First-principles data

1. nickel cobalt oxide (NiCo$_2$O$_6$) (No. 64): r2SCAN+U+rVV10 magnetization M 0.00 μ_B/atom
2. cesium potassium aluminum phosphide (Cs$_2$KAlP$_2$) (No. 72): r2SCAN+rVV10 magnitude of C$_Q$(K) 6.81 MHz, highest ν$_{NQR}$(K) 3.46 MHz, zz component of the Al electric-field-gradient tensor in its principal axis system -0.39 ×10²¹ V/m², EFG asymmetry parameter η at the Al site 0.54, magnitude of C$_Q$(Al) 1.38 MHz, highest ν$_{NQR}$(Al) 0.395 MHz
3. rubidium copper bromide (Rb$_4$Cu$_3$Br$_{10}$) (No. 139): r2SCAN+rVV10 saturation magnetization 0.011 T, spin polarisation at the Fermi level -18 %
4. lithium manganese protactinium selenide (Li$_3$Mn$_2$PaSe$_6$) (No. 12): r²SCAN average Li Bader charge 0.90 e, average Mn Bader charge 1.19 e, average Pa Bader charge 2.18 e, average Se Bader charge -1.21 e